{"compound": "MgAgSe2O6", "space_group": "#12", "method": "DFT (r2SCAN)", "minimum distance from Mg to its nearest neighbors [Å]": 2.021, "longest Mg bond length in the first coordination shell [Å]": 2.151}
{"compound": "Mg3VO4", "space_group": "#13", "method": "hybrid DFT (HSE06)", "minimum distance from Mg to its nearest neighbors [Å]": 2.070, "longest Mg bond length in the first coordination shell [Å]": 2.124}